Simulation summary

crystal & symmetry & method & energy released upon reaction with solid Mg [eV atom⁻¹] \\
\hline
YNi2B2C & I4/mmm & r2SCAN & 0.02 \\